First-principles data

* Tl5Se2I (space group I4/mcm): r²SCAN and r²SCAN+rVV10 high-frequency dielectric constant 11.1, lattice contribution to the static dielectric constant 22.5, n 3.34, optical birefringence 0.141, electronic zero-frequency reflectivity R(0) 0.291, high-frequency polarizability α∞ 46.8 Å³ per formula unit
* Sm2Co(SO4)2(TeO3)2 (space group P-1): r²SCAN+U and HSE06 static relative permittivity 8.2
* gold(I) fluoride (space group P21/m): r²SCAN+rVV10 avg. on-site spring constant k of Au 266 N/m, avg. on-site spring constant k of F 103 N/m
* Cu2InGaS4 (space group I-42m): DFT-r2SCAN (remark: signs depend on the cell's orientation) piezoelectric stress coefficient e14 -0.24 C/m2, piezoelectric stress coefficient e36 -0.11 C/m2